Simulation summary

compound & space group & case & functional & remark & result \\
\hline
tetragonal Mo$_2$IrRh & P4/mmm, #123 & - & optPBE-vdW & - & volume 15.0 Å³/atom \\
monoclinic In$_2$BNP$_2$ & Cm, #8 & - & PBEsol & - & density of states within about 0.2 eV of the Fermi level 0.064 states/eV per atom; shear modulus (Hill average) 51.80 GPa; Young's modulus (Hill average) 133.4 GPa; Poisson's ratio (Hill average) 0.288; longitudinal speed of sound in a polycrystal 5.779 km/s; transverse speed of sound in a polycrystal 3.155 km/s \\
YNbGe & P4/nmm & - & WC & - & calculated band gap 0.00 eV \\
rhombohedral Sc$_2$SiGeSe$_6$ & R3, #146 & - & HSE06+D3(BJ) & - & shear modulus (Hill average) 25.10 GPa; Young's modulus (Hill average) 61.81 GPa; highest zone-centre vibration of the computed cell 480.6 cm⁻¹; energy of mixing from ScSiSe3 and ScGeSe3 in the R-3 structure 0.539 meV/atom; Poisson's ratio (Hill average) 0.231 \\
cubic Na$_2$OsZnC$_6$N$_6$ & Fm$\bar{3}$m, #225 & - & LDA & - & mean electron mass 0.71 m_e \\
tetragonal ZnRh$_2$NiC & P4/mmm, #123 & - & HSE06 & - & volume 11.9 Å³/atom \\
orthorhombic BaSrCdAs$_2$ & Cmc2$_1$, #36 & lattice parameters set to BaSrMgAs$_2$ values & PBEsol & doubtful & static permittivity 18.4 \\
rhombohedral CsTlO$_2$ & R3m, #160 & - & PBEsol & doubtful & static permittivity 15.7 \\
tetragonal ZrV$_2$ & I4/mmm, #139 & - & PBEsol & - & resistivity times mean free path, ρλ (in the basal plane) 6.366 10⁻¹⁶ Ω m²; resistivity times mean free path, ρλ (along c) 11.13 10⁻¹⁶ Ω m² \\
cubic Mn$_2$CrSn & F$\bar{4}$3m, #216 & - & HSE06 & without LO-TO splitting & top optical phonon 196 cm-1 \\
MgWRu2 & P4/mmm & - & MS-PBEl & - & energy of formation -0.11 eV/atom \\
α′-Ag$_3$In & Pm$\bar{3}$m, #221 & sheared by +3.38% between the [001] and [110] axes & HSE06 & - & lowest optical phonon at the zone centre (negative if imaginary) 89.44 cm⁻¹ \\
monoclinic KSc$_2$NbO$_6$ & C2/m, #12 & - & HSE06 & - & calculated band gap 4.94 eV \\
orthorhombic HfPtNiCu & Pmmm, #47 & - & r2SCAN+SOC & - & calculated band gap 0.00 eV \\
tetragonal LiCa$_2$SbO & P4/mmm, #123 & - & r2SCAN+D3(BJ) & - & calculated smallest direct gap 0.675 eV \\
A15 Ta$_3$Sb & - & - & r2SCAN+D3(BJ) & - & energy of formation -0.19 eV/atom \\